Simulation summary

Within DFT-LDA, Al2CS(11-20) in #160 (film thickness 13.8 Å) is found to have an ionization potential of 4.98 eV.
Within HSE06@PBE, Zn3SeTe2(11-20) in #156 (film thickness 8.4 Å) is found to have an ionization potential of 5.86 eV.
CaCdF4(100) in #59 (film thickness 5.8 Å) was studied in PBE+D3, where its ionization potential equals 6.77 eV.
Within DFT (PBEsol), the S_Cl defect in a sheet of CdCl2 (substituted fraction x = 1/24) (remark: doubtful) is found to have an ionization potential of 7.39 eV.
Within DFT (PBEsol), the Ga_In^× defect (site 2 of 4) in a sheet of In4Ga2Se5S (supercell of 36 atoms) (remark: doubtful) is found to have an ionization potential of 5.97 eV.
InGa2Al2Sb5(11-20) in #160 (film thickness 4.4 Å) was studied in PBE+D3(BJ), where its ionization potential equals 4.93 eV.
Within RPBE, AlIn2Ga3As6(10-10) in #157 (film thickness 18.4 Å) is found to have an ionization potential of 4.66 eV.
Within HSE06 hybrid DFT, the (11-20) surface of AlBN2 in P3m1 (5.7 Å film) is found to have an ionization potential of 5.84 eV.